DFT results

When YZn2AlSi (No. 44) is calculated with DFT (PBEsol), the density of states within about 0.2 eV of the Fermi energy is 0.334 states/eV per atom, the G_Hill is 45.85 GPa, the Young's modulus E in the Hill approximation is 118.3 GPa, the unscreened plasma energy averaged over polarisation directions is 3.436 eV, the ⟨ρλ⟩ (orientational average) is 22.31 10⁻¹⁶ Ω m² and the Hill-averaged Poisson ratio is 0.291.
When Ta6O (No. 12) (at 20 GPa) is calculated with HSE06 hybrid DFT, the minimum optical phonon frequency ω_min at the Γ point (imaginary modes negative) is 109.0 cm⁻¹.